amorphous-phase InGaZnO4 with a clean, unfunctionalized surface, etch step (*Br)(*OH)GaBr2 → the surface without it + GaBr3(g) (GaBr3 leaving; once the site has reacted with 3 HBr), attack on the 1.93 Å bond of the Ga with pre-reaction bonds to O (1.93 Å) and Br (2.28, 2.28, 2.39 Å), in a cell of 1.16 nm² by r²SCAN+rVV10 (remark: it's only for a move to another site; one patch of a glass that a learned potential made; the saddle may be that of another motion) -> Ga-O distance at the transition state (a bond that the reaction breaks) 3.74 Å, Br-Zn distance at the transition state (a bond that the reaction breaks) 4.71 Å